Simulation summary

## a-InGaZnO (In:Ga:Zn = 4:1:1), O atom (neighbours Zn at 1.98 Å (which has 5 O), In at 2.13 Å (4 O), In at 2.16 Å (6 O), In at 2.22 Å (6 O); 2.96 Å from the defect) at an O vacancy (charge 0; the missing O was bonded to 2 In, 1 Ga and 1 Zn; nearest metals Ga at 1.3 Å, In at 2.0 Å, In at 2.4 Å, Zn at 2.5 Å and In at 3.5 Å)
r2SCAN ΔSCF results
remark: not checked against measurements; a learned potential made the glass
core-level O 1s binding-energy shift (relative to its element's mean in the defect-free film): 0.05 eV

## a-HfO$_2$/a-SiO$_2$ stack, O atom (bonded to 1 Si at 1.62 Å and 2 Hf at 2.13 to 2.32 Å; 2.4 Å from the defect's centre; 1.0 Å into the amorphous HfO2 from the interface) at an O vacancy (charge 0; 2.7 Å into the amorphous HfO2 from the interface) in a stack
HSE06 ΔSCF results
remark: atoms' shifts narrowly missed their lab check; one small model of the interface
core-level O 1s binding-energy shift (relative to the mean line inside the amorphous HfO2 without the defect): 0.78 eV

## clean α-Al$_2$O$_3$(0001), O atom (bonded to C and Si; one of 3 alike) of intact adsorbed Si(OEt)4, coverage 0.73 per nm²
r2SCAN ΔSCF on r2SCAN+rVV10 geometries results
remark: not checked against measurements
core-level O 1s binding-energy shift (relative to O bonded to C and Si in gaseous Si(OEt)4): 0.47 eV
initial-state part of the O 1s shift (relative to O bonded to C and Si in gaseous Si(OEt)4): 1.30 eV
final-state (screening) part of the O 1s shift (relative to O bonded to C and Si in gaseous Si(OEt)4): -0.83 eV

## a-InGaZnO (In:Ga:Zn = 1:1:2), O atom (of a hydroxyl; neighbours Zn at 2.14 Å (which has 5 O), In at 2.18 Å (6 O), In at 2.37 Å (6 O); H at 0.967 Å; 0.97 Å from the defect) at interstitial H (charge +1; as a hydroxyl; nearest metals Zn at 2.5 Å, Zn at 2.6 Å, In at 2.7 Å, In at 2.8 Å and Ga at 2.9 Å)
LAK ΔSCF on r2SCAN geometries results
remark: a learned potential made the glass; includes a lasting rearrangement of the glass; without the cell's charged background, about 0.2 eV higher per unit of positive charge
core-level O 1s binding-energy shift (relative to its element's mean in the defect-free film): 1.67 eV

## monoclinic ZrO2(010) between TiN(001) electrodes with 5.5 more O per nm², O atom (bonded to 2 Ti at 1.99 to 2.14 Å and 2 Zr at 2.17 to 2.23 Å; 1.8 Å into the monoclinic ZrO2(010) from the electrode's outer plane) in a stack
PBEsol ΔSCF on r2SCAN geometries results
remark: atoms' shifts narrowly missed their lab check; one small model of the interface; the shift's zero is unsure by a few tenths of an eV
core-level O 1s binding-energy shift (relative to the mean line 3 to 5.5 Å from the metal in the monoclinic ZrO2(010)): -0.23 eV
initial-state part of the O 1s shift (relative to the mean line 3 to 5.5 Å from the metal in the monoclinic ZrO2(010)): 0.24 eV
final-state (screening) part of the O 1s shift (relative to the mean line 3 to 5.5 Å from the metal in the monoclinic ZrO2(010)): -0.47 eV

## TiN(001)–amorphous Al$_2$O$_3$–TiN(001) junction with O added at an areal density of 5.2 nm⁻², O atom (bonded to 3 Al at 1.77 to 1.90 Å; 2.4 Å from the defect's centre; 4.1 Å into the amorphous Al2O3 from the electrode's outer plane) at an O vacancy (3.8 Å into the amorphous Al2O3 from the electrode's outer plane) in a stack
PBEsol ΔSCF on r2SCAN geometries results
remark: atoms' shifts narrowly missed their lab check; one small model of the interface; the stack has a lower, rebuilt form
core-level O 1s binding-energy shift (relative to the same atom without the defect): 0.61 eV
initial-state part of the O 1s shift (relative to the same atom without the defect): 0.80 eV
final-state (screening) part of the O 1s shift (relative to the same atom without the defect): -0.19 eV

## hydroxylated monoclinic HfO2(-111), with 2.3 terminal OH and 2.3 bridging OH per nm², O atom (bonded to C, and to Hf of the surface; O-C 1.18 Å, O-surface Hf 2.43 Å) of intact adsorbed CoCp(CO)2, coverage 0.76 per nm²
PBEsol ΔSCF on r2SCAN+rVV10 geometries results
remark: not checked against measurements; a bond of the surface opens; less sure, as electrons probably drifted into a level that the hole pulls down
core-level O 1s binding-energy shift (relative to O bonded to C in gaseous CoCp(CO)2): -0.99 eV

## bixbyite-In$_2$O$_3$(001)/a-Al$_2$O$_3$ heterostructure, O atom (bonded to 1 Al at 1.73 Å and 2 In at 2.16 to 2.23 Å; 0.2 Å into the amorphous Al2O3 from the interface) in a stack
r2SCAN ΔSCF on HSE06 geometries results
remark: atoms' shifts narrowly missed their lab check; one small model of the interface; includes this model's interface dipole
core-level O 1s binding-energy shift (relative to the mean line inside the bixbyite In2O3): -0.21 eV

## ZnGaInO$_4$ in #10, V$_{\mathrm{In}}$–Hf$_{\mathrm{In}}$ pair, Ga and Zn ordered in rows, charge -2, on the In site with 6 O at 2.15 to 2.21 Å and the In site with 6 O at 2.17 to 2.23 Å, atom: O with 1 Zn at 1.88 Å and 2 In at 2.06 Å, 2.4 Å from the defect
HSE06 ΔSCF on r2SCAN geometries results
remark: such values missed their lab check
core-level O 1s binding-energy shift (relative to the same site in the perfect crystal): -1.61 eV
core-level O 1s binding-energy shift (relative to the mean over O's sites in the perfect crystal): -1.85 eV

## amorphous In-Ga-Zn oxide (In:Ga:Zn = 10:1:1), O atom (of a hydroxyl; neighbours In at 2.08 Å (which has 5 O), In at 2.21 Å (6 O); H at 0.983 Å; 0.98 Å from the defect) at interstitial H (charge -1; as a hydroxyl; nearest metals In at 2.5 Å, In at 2.8 Å, In at 2.8 Å, Ga at 2.8 Å and Zn at 2.9 Å)
r2SCAN ΔSCF results
remark: a learned potential made the glass; it may ionize in a larger cell; metals trap two of the electrons, and in HSE06 such forms are almost never as stable as charge +1; includes a lasting rearrangement of the glass; without the cell's charged background, about 0.2 eV higher per unit of positive charge
core-level O 1s binding-energy shift (relative to its element's mean in the defect-free film): 0.75 eV

## monoclinic Ga$_2$O$_3$, Pb$_{\mathrm{Ga}}$ defect, charge +1, on the Ga site with 6 O at 1.94 to 2.07 Å, atom: O with 2 Ga at 1.86 to 1.97 Å and 1 Pb at 2.11 Å, 2.1 Å from the defect
PBEsol ΔSCF on r2SCAN geometries results
remark: such values missed their lab check
core-level O 1s binding-energy shift (relative to the same site in the perfect crystal): 0.52 eV
core-level O 1s binding-energy shift (relative to the mean over O's sites in the perfect crystal): 0.30 eV

## a-InGaZnO (In:Ga:Zn = 2:2:1), O atom (neighbours Ga at 1.95 Å (which has 6 O), In at 2.12 Å (5 O), Zn at 2.18 Å (5 O), In at 2.27 Å (5 O); 2.4 Å from the defect) at interstitial H (charge -1; as H on metal; nearest metals Zn at 1.8 Å, In at 1.8 Å, Ga at 2.5 Å, Ga at 3.1 Å and In at 3.2 Å)
LAK ΔSCF on r2SCAN geometries results
remark: not checked against measurements; a learned potential made the glass; usually not the lowest form at this charge; without the cell's charged background, about 0.2 eV higher per unit of positive charge
core-level O 1s binding-energy shift (relative to its element's mean in the defect-free film): -0.55 eV

## a-InGaZnO (In:Ga:Zn = 5:1:6), O atom (of those within 4 Å) whose 1s level changes most at an O vacancy (charge +2)
HSE06 ΔSCF on r2SCAN geometries results
remark: not checked against measurements; a learned potential made the glass; without the cell's charged background, about 0.2 eV higher per unit of positive charge; some sites aren't minima in HSE06; some sites include a lasting rearrangement of the glass
core-level O 1s binding-energy shift (relative to its element's mean in the defect-free film, mean over 16 sites): 0.29 eV
core-level O 1s binding-energy shift (relative to its element's mean in the defect-free film, lowest of 16 sites): -0.91 eV
core-level O 1s binding-energy shift (relative to its element's mean in the defect-free film, highest of 16 sites): 1.37 eV

## ZnO, Ga$_{\mathrm{Zn}}$ defect, charge +1, atom: O with 1 Ga at 1.87 Å and 3 Zn at 2.03 to 2.04 Å, 1.9 Å from the defect
r2SCAN ΔSCF results
remark: such values missed their lab check
core-level O 1s binding-energy shift (relative to the perfect crystal): 1.03 eV
initial-state part of the O 1s shift (relative to the perfect crystal): 1.00 eV
final-state (screening) part of the O 1s shift (relative to the perfect crystal): 0.03 eV

## SiO2 on Si3N4 (model 2), O atom (bonded to 2 Si at 1.68 to 1.69 Å with an angle of 116°; 2.1 Å into the amorphous Si3N4 from the interface) in a stack
r2SCAN ΔSCF on HSE06 geometries results
remark: atoms' shifts narrowly missed their lab check; one small model of the interface; includes this model's interface dipole
core-level O 1s binding-energy shift (relative to the mean line inside the amorphous SiO2): -0.75 eV

## a-HfO$_2$/a-Al$_2$O$_3$ stack, O atom (bonded to 1 Al at 1.84 Å and 2 Hf at 2.08 to 2.12 Å; 2.8 Å from the defect's centre; 1.7 Å into the amorphous HfO2 from the interface) at an O vacancy (charge +1; spin moment 1 μB; 3.1 Å into the amorphous HfO2 from the interface) in a stack
HSE06 ΔSCF results
remark: atoms' shifts narrowly missed their lab check; one small model of the interface; the mean of any spin-split line
core-level O 1s binding-energy shift (relative to the mean line inside the amorphous HfO2 without the defect): 0.75 eV

## a-InGaZnO (In:Ga:Zn = 1:3:6), O atom (of a hydroxyl; neighbours Ga at 1.98 Å (which has 4 O), Zn at 2.07 Å (5 O), Zn at 2.10 Å (4 O); H at 0.975 Å; 0.97 Å from the defect) at interstitial H (charge -1; as a hydroxyl; nearest metals Ga at 2.4 Å, Zn at 2.5 Å, Zn at 2.6 Å, Zn at 2.7 Å and Ga at 2.9 Å)
LAK ΔSCF on r2SCAN geometries results
remark: a learned potential made the glass; metals trap two of the electrons, and in HSE06 such forms are almost never as stable as charge +1; includes a lasting rearrangement of the glass; without the cell's charged background, about 0.2 eV higher per unit of positive charge
core-level O 1s binding-energy shift (relative to its element's mean in the defect-free film): 2.24 eV

## Si-terminated bare CoSi$_2$(111) surface (outermost trilayer Si-Co-Si), O atom (bonded to 2 O) of intact adsorbed O3, coverage 0.91 per nm²
PBEsol ΔSCF on r2SCAN+rVV10 geometries results
remark: not checked against measurements; at best metastable, as a reacted form is lower
core-level O 1s binding-energy shift (relative to O bonded to 2 O in gaseous O3, after adding the adsorbate-free surface's work function): -9.97 eV

## TiN(001)/monoclinic HfO$_2$(010)/TiN(001) capacitor, O atom (bonded to 3 Hf at 2.02 to 2.09 Å; 2.5 Å from the defect's centre; 4.3 Å into the monoclinic HfO2(010) from the electrode's outer plane) at interstitial O (2.1 Å into the monoclinic HfO2(010) from the electrode's outer plane) in a stack
LAK ΔSCF on r2SCAN geometries results
remark: atoms' shifts narrowly missed their lab check; one small model of the interface; the stack has a lower, rebuilt form; includes a wider rearrangement of the stack; atoms move off their sites; the shift's zero is unsure by a few tenths of an eV
core-level O 1s binding-energy shift (relative to the mean line 3 to 5.5 Å from the metal in the monoclinic HfO2(010) without the defect): -0.42 eV

## amorphous In-Ga-O with In:Ga = 2:1, O atom (of a hydroxyl; neighbours Ga at 1.83 Å (which has 4 O), In at 2.16 Å (6 O); H at 0.979 Å; 0.98 Å from the defect) at interstitial H (charge -1; as a hydroxyl; nearest metals Ga at 2.3 Å, In at 2.6 Å, Ga at 2.7 Å, In at 3.0 Å and Ga at 3.5 Å)
HSE06 ΔSCF on r2SCAN geometries results
remark: a learned potential made the glass; it may ionize in a larger cell; metals trap two of the electrons, and in HSE06 such forms are almost never as stable as charge +1; includes a lasting rearrangement of the glass; without the cell's charged background, about 0.2 eV higher per unit of positive charge
core-level O 1s binding-energy shift (relative to its element's mean in the defect-free film): 2.10 eV

## a-InGaZnO (In:Ga:Zn = 2:1:1), O atom (neighbours Zn at 1.91 Å (which has 4 O), In at 2.09 Å (5 O), In at 2.16 Å (6 O), Ga at 2.31 Å (4 O); 2.34 Å from the defect) at an O vacancy (charge 0; the missing O was bonded to 1 In, 1 Ga and 2 Zn; nearest metals In at 1.5 Å, Ga at 1.8 Å, Zn at 1.8 Å, Zn at 2.8 Å and Ga at 3.7 Å)
LAK ΔSCF on r2SCAN geometries results
remark: not checked against measurements; a learned potential made the glass
core-level O 1s binding-energy shift (relative to its element's mean in the defect-free film): -0.03 eV

## a-Al$_2$O$_3$/a-In$_3$GaZn$_2$O$_8$ stack, O atom (bonded to 1 H at 1.00 Å, 1 Ga at 1.87 Å and 1 Zn at 1.97 Å; bonded to the added H; 2.5 Å into the amorphous In3GaZn2O8 from the interface) at an O vacancy with added 2 H (charge +4; 0.3 Å into the amorphous In3GaZn2O8 from the interface) in a stack
r2SCAN ΔSCF on HSE06 geometries results
remark: atoms' shifts narrowly missed their lab check; one small model of the interface; includes a wider rearrangement of the stack; the passivant doesn't stay bonded at the defect; a lower structure may be missing
core-level O 1s binding-energy shift (relative to the same atom without the defect): 1.99 eV

## α-cristobalite SiO2(101) with 2.4 OSiMe3 and 2.4 OH per nm², O atom (in C2H4O; bonded to C, and to Si of the surface; accepting an H bond from O) of reacted MeCHO (turned into C3H7O (with CH3 from the slab, on Si)), coverage 0.61 per nm²
PBEsol ΔSCF on r2SCAN+rVV10 geometries results
remark: not checked against measurements; one of several forms of this termination; other products may be lower
core-level O 1s binding-energy shift (relative to O bonded to C in gaseous MeCHO): -1.55 eV

## amorphous In-Ga-O with In:Ga = 3:1, O atom (neighbours Ga at 1.78 Å (which has 4 O), In at 2.15 Å (6 O), In at 2.15 Å (5 O); 3.81 Å from the defect) at interstitial H (charge -1; as H on metal; nearest metals In at 1.8 Å, In at 1.9 Å, Ga at 3.1 Å, In at 3.2 Å and In at 3.4 Å)
HSE06 ΔSCF on r2SCAN geometries results
remark: not checked against measurements; a learned potential made the glass; usually not the lowest form at this charge; includes a lasting rearrangement of the glass; without the cell's charged background, about 0.2 eV higher per unit of positive charge
core-level O 1s binding-energy shift (relative to its element's mean in the defect-free film): -0.07 eV